First-principles data

Within r2SCAN + SOC, Mn3Pd12Pt [P4/mmm] is found to have a magnetocrystalline anisotropy K of -0.14 MJ/m³ and a magnetocrystalline anisotropy energy of -0.071 meV per magnetic atom. NaAlW2O8 [C2/c] was studied in r2SCAN, where its square root of the per-axis mean-square displacement (MSD) of Na at 0 K equals 0.072 Å, its square root of the per-axis mean-square displacement (MSD) of Al at 0 K equals 0.045 Å, its square root of the per-axis mean-square displacement (MSD) of W at 0 K equals 0.031 Å and its square root of the per-axis mean-square displacement (MSD) of O at 0 K equals 0.062 Å. Fe4Pd5Pt4 [I4/m] was studied in r2SCAN, where its principal EFG component Vzz at the Pt site equals 4.40 ×10²¹ V/m² and its Pt quadrupolar asymmetry parameter ηQ equals 0.13. K2TcI2Cl4 [C2/m] was studied in r2SCAN + SOC, where its magnetocrystalline anisotropy K equals 0.0002 MJ/m³ and its magnetocrystalline anisotropy energy equals 0.0003 meV per magnetic atom. Within r2SCAN, RbOsIrP2 [I-4m2] is found to have an absolute value of the nuclear quadrupole coupling constant of osmium of 380 MHz, a highest-frequency Os NQR line of 190 MHz, a principal EFG component Vzz at the Ir site of 24.6 ×10²¹ V/m², an Ir quadrupolar asymmetry parameter ηQ of 0.00, an absolute value of the nuclear quadrupole coupling constant of iridium of 486 MHz and a highest-frequency Ir NQR line of 243 MHz. AuSbO4 [Cc] was studied in r2SCAN, where its square root of the per-axis mean-square displacement (MSD) of Au at 298 K equals 0.058 Å, its square root of the per-axis mean-square displacement (MSD) of Sb at 298 K equals 0.056 Å and its square root of the per-axis mean-square displacement (MSD) of O at 298 K equals 0.086 Å. O on the N site (O_N) in MgNH [P6/m] (site 6j at 0.14 0.63 0, in equilibrium with the phases into which the crystal would decompose) was studied in r2SCAN with HSE06 band edges, where its formation energy ΔEf with the Fermi level at the center of the bandgap equals 0.60 eV. NpCl3F [C2/m] was studied in HSE06, where its calculated bandgap in the monolayer limit equals 3.22 eV. A neutral vacant Nb site (Vac_Nb) in MnNb3Se6 [P6322] (site 4f at 1/3 2/3 0.0, Nb-rich) was studied in r2SCAN, where its unrelaxed formation energy E_f equals 4.58 eV. Within r2SCAN + SOC, CrMn2Rh [P4/mmm] is found to have a Mn orbital magnetic moment (spin quantization axis along c) of 0.011 μB, a Rh orbital magnetic moment (spin quantization axis along c) of 0.026 μB, a mL(Cr) with spins along the a direction of -0.009 μB, a mL(Mn) with spins along the a direction of 0.011 μB and a mL(Rh) with spins along the a direction of 0.030 μB. A native In interstitial (In_i) in InSbO4 [P21/c] (in the growth that favours it most) was studied in r2SCAN with HSE06 band edges (remark: further charges may be stable), where its formation energy ΔEf with the Fermi level at the center of the bandgap equals 0.02 eV. Within r2SCAN + SOC, CoNiAl2 [P4/mmm] is found to have a Co orbital magnetic moment (spin quantization axis along c) of 0.020 μB and a mL(Co) with spins along the a direction of 0.026 μB. Pr6RhBr10 [P-1] was studied in r2SCAN+rVV10 (remark: 4f levels left out), where its calculated band gap Eg equals 0.18 eV. Electrons in Bi2Ge2Te5 [R3m] was studied in HSE06 + SOC, where its Seebeck coefficient at 600 K and a carrier concentration of 1e+18 cm⁻³ equals 6 μV/K. Cs8Au3Cl4 [C2/m] was studied in r2SCAN+rVV10, where its DOS-weighted average of E − E_VBM over occupied Cs 5p states equals -10.48 eV, its DOS-weighted average of E − E_VBM over occupied Au 5d states equals -4.28 eV and its DOS-weighted average of E − E_VBM over occupied Cl 3p states equals -4.84 eV. CaBiF6 [R-3] was studied in r2SCAN, where its calculated Eg (direct) equals 0.71 eV and its calculated fundamental gap including spin–orbit effects equals 0.64 eV.